Computed values

When dicalcium diborate (space group P2_1/c) (T = 300 K) is calculated with r2SCAN meta-GGA, the lattice thermal conductivity (a) is 4.6 W/(m K), the lattice thermal conductivity (b) is 3.2 W/(m K) and the lattice thermal conductivity (c) is 3.5 W/(m K).